Crystal  Space group  Theory  Site-resolved magnetic moment (Ti) [Bohr magnetons]
TiMn5Al4  P4/mmm  r²SCAN  -1.06